Simulation summary

Within r²SCAN, CaAuZn2Ga (space group Imm2) is found to have a σ<sub>abs</sub>/V for a small spherical nanoparticle in water at λ = 400–700 nm of 23 μm²/μm³ and a σ<sub>abs</sub>/V for a small spherical nanoparticle in water at λ = 700–1350 nm of 4.1 μm²/μm³.
Within r²SCAN+rVV10 shifted to the HSE06 gap, C<sub>10</sub>H<sub>18</sub>OS<sub>4</sub> (space group #4) is found to have a photon energy at which the direct absorption coefficient reaches 1 μm⁻¹ of 4.44 eV, a calculated absorption threshold measured from the band-gap energy of 0.15 eV, a photon energy at which the direct absorption coefficient reaches 10 μm⁻¹ of 6.41 eV, an absorption coefficient at 589 nm from direct transitions of 0.00 per μm and an ideal solar cell efficiency η (thickness L = 0.5 μm, direct absorption) of 0.0 %.
CdZnTe2 (space group Cm) was studied in r²SCAN+rVV10, where its Pugh ratio (K/G) equals 2.64, its longitudinal speed of sound equals 3.49 km/s, its transverse acoustic velocity equals 1.75 km/s, its mean sound velocity v<sub>m</sub> equals 1.96 km/s, its Debye temperature equals 185 K and its glass limit of κ<sub>lat</sub> equals 0.39 W m⁻¹ K⁻¹.
Within r²SCAN, Ga<sub>12</sub>RhMg<sub>6</sub> (space group #148) is found to have a first-neighbor distance r(Ga–Ga) of 2.51 Å, a closest Rh–Ga contact distance of 2.60 Å and a closest Mg–Ga contact distance of 2.76 Å.
Ga<sub>5</sub>Pt<sub>3</sub>Sr<sub>2</sub> (space group #72) was studied in r²SCAN, where its mean net atomic charge of Sr from Bader analysis equals 1.40 e, its mean net atomic charge of Pt from Bader analysis equals -1.29 e and its mean net atomic charge of Ga from Bader analysis equals 0.21 e.
Within r²SCAN+U+rVV10, MnSrKI<sub>5</sub> (space group #15) is found to have a net magnetization of 0.00 μ_B/atom.
Within r²SCAN+U+rVV10, NiZrBr6 (space group P-31m) is found to have an electron eff. mass (ab plane) of 43 m_e and an electron effective mass along the c axis of 50 m_e.
Within r²SCAN, AgCoLi<sub>2</sub>H<sub>6</sub> (space group #164) is found to have an occupation n_3d per Co atom of 8.0, a Co 3d-band center vs. VBM (occupied states) of -1.17 eV, an occupation n_4d per Ag atom of 9.9, an Ag 4d-band center vs. VBM (occupied states) of -3.16 eV, an occupation n_1s per H atom of 1.3 and a H 1s-band center vs. VBM (occupied states) of -3.67 eV.
Within r²SCAN+U, Mn5(SO3)2(SO4)(OH)4·2H2O (space group P21/m) is found to have an occupation n_2p per O atom of 5.0 and an O 2p-band center vs. VBM (occupied states) of -4.75 eV.
RuBaSi (space group #63) was studied in r²SCAN+rVV10, where its closest Ru–Si contact distance equals 2.36 Å and its closest Ba–Ru contact distance equals 3.39 Å.
Within r²SCAN, InIrMg<sub>3</sub> (space group #11) is found to have a cell volume per atom of 18.4 A^3/atom.
SnAg<sub>3</sub>Y<sub>3</sub>Se<sub>8</sub> (space group #166) was studied in r²SCAN+rVV10, where its reflectance at a wavelength of 450 nm equals 32 %, its reflectance at a wavelength of 550 nm equals 30 %, its reflectance at a wavelength of 633 nm equals 27 % and its reflectance at a wavelength of 650 nm equals 26 %.
Within r²SCAN+rVV10, Cs2CrTiS4 (space group Fddd) is found to have an electron effective mass of 1.80 m_e.
The 119Sn Mössbauer parameters of BiSn<sub>2</sub>InAu<sub>4</sub> (space group #139) was studied in r²SCAN, where its isomer shift at Sn nuclei (CaSnO<sub>3</sub> or SnO<sub>2</sub> standard) equals 2.45 mm/s, its quadrupole splitting ΔE<sub>Q</sub> of Sn equals 0.18 mm/s, its zz component of the Sn electric-field-gradient tensor in its principal axis system equals -2.14 ×10²¹ V/m² and its asymmetry parameter of the electric field gradient at Sn equals 0.00.
Mo<sub>2</sub>Tl<sub>3</sub>LiO<sub>8</sub> (space group #186) was studied in r²SCAN, where its band-gap shift per unit pressure equals -107 meV/GPa, its calculated band-gap deformation potential dE_g/d ln V equals 3.74 eV, its calculated hydrostatic deformation potential of the lowest direct gap (dE/d ln V) equals 4.15 eV and its K equals 34.9 GPa.
C<sub>9</sub>H<sub>11</sub>NOS (space group #2) was studied in r²SCAN+rVV10, where its closest H–N contact distance equals 1.02 Å, its closest C–H contact distance equals 1.08 Å, its closest C–O contact distance equals 1.33 Å, its first-neighbor distance r(C–C) equals 1.39 Å and its closest C–S contact distance equals 1.68 Å.